[MS-PBEl] TaMo6 [I4/mmm], (100) surface, 7.9 Å film: vacuum work function = 3.8 eV
[PBEsol] Fr2CuF6 [No. 225] (remark: doubtful: the cells may differ in a second way, such as a distortion that only some of them made, so their differences needn't come from the stated change): DOS within ~0.4 eV of EF = 0.341 states/eV per atom
[PET-OMat-S (machine-learned potential)] Mn3Co2 [No. 15]: lowest optical-branch frequency at the BZ center (negative for an imaginary mode) = 137.5 cm⁻¹
[PBEsol] Sr3GeO [No. 62]: E_f = -1.5 eV per atom
[r2SCAN] Sr2PbSnO6 (0 1 0) [No. 14], 11.8 Å slab: specific surface energy = 1.2 J m⁻²
[PBEsol] Ti5Pt5Ge2Si3 [No. 44]: E_f = -1.0 eV per atom
[r2SCAN] ullmannite nickel antimony sulfide (0 0 1), 5.9 Å slab: average nearest-neighbor distance ⟨dNN⟩ = 2.340 Å, z_max − z_min of the slab's atomic positions = 4.482 Å, shortest interatomic distance = 2.217 Å
[PBEsol] ZrFeNi4 [No. 216]: DOS within ~0.4 eV of EF = 1.133 states/eV per atom, spin polarisation of the electronic states near the Fermi level = -57.82 %, highest spin magnetic moment among all atomic sites = 2.828 μ_B
[LDA] BeCu [Pm-3m], (110) surface, 15.1 Å film: vacuum work function = 5.3 eV
[TM] Bi5SbS4Te5 [No. 1], neutral vacancy on the Bi sublattice (site 2 of 5), 30-atom supercell: theoretical max. energy gap near EF = 0.568 eV, theoretical highest occupied to lowest unoccupied eigenvalue gap = 0.000 eV
[MS0] Au8Ag (1 1 0) [No. 139], 18.3 Å slab (remark: doubtful): DOS within ~0.2 eV of EF = 0.255 states/eV per atom
[r2SCAN+SOC] Nb4V2Mo3 (11-20) [No. 164], 6.7 Å slab: vacuum work function = 4.7 eV
[PBEsol] La2IrNi4Sb3 [No. 115], neutral Ni on the Sb site (4-fold site), vs. pure elements, 30 atoms/cell: ΔEf = 1.4 eV
[r2SCAN] CsRbAs3 [No. 69]: volume = 38 A^3/atom
[r2SCAN+D3(BJ)] gold(I) iodide [No. 67], I-site S, 1 in every 16 substituted: ΔE_sub = 1.1 eV
[MACE-MPA-0 (machine-learned potential)] Ca4N2ClI [R-3m], C substituting for N, 1 in 8: ΔE_sub = 3.5 eV
[r2SCAN] Ba6Ti6PO17 [No. 1]: cell length a = 5.708 Å, cell length b = 5.850 Å, c-axis length = 14.43 Å
[PBEsol] YNi3Ga2 [P6/mmm], Ca substituting for Y (6-fold site), 1 in 6: DOS within ~0.4 eV of EF = 0.542 states/eV per atom
[PBEsol] TaNb3Mo4 [No. 47], neutral vacancy on the Nb sublattice (site 1 of 2), vs. pure elements, 32 atoms/cell: ΔEf = 4.7 eV
[B3LYP] GeSiO4 [P-421m], neutral Si vacancy, 24-atom cell (remark: doubtful: the moment doesn't fit the electron count, so bands are partly filled on this k-mesh): theoretical max. energy gap near EF = 3.561 eV, theoretical highest occupied to lowest unoccupied eigenvalue gap = 0.000 eV, M_tot per cell = 3.75 μ_B, highest spin magnetic moment among all atomic sites = 0.566 μ_B
[PET-MAD-S 1.6+D3(BJ) (machine-learned potential)] Hf3TiS5Se3 [No. 8]: volume = 22 A^3/atom
[vdW-DF-cx] Hf2RuAl3 (10-10) [No. 194], 9.0 Å slab (remark: doubtful: it includes the strain energy of another functional's geometry): specific surface energy = 2.1 J m⁻²
[r2SCAN] CrTi2NbN4 [No. 160], neutral vacancy on the N sublattice (next to 6 Ti), 32-atom supercell (remark: doubtful): M_tot per cell = 9.943 μ_B
[HISS] Na2NiVF7 [No. 74] (remark: not the ground state): theoretical max. energy gap near EF = 5.061 eV, theoretical highest occupied to lowest unoccupied eigenvalue gap = 5.061 eV, highest spin magnetic moment among all atomic sites = 1.815 μ_B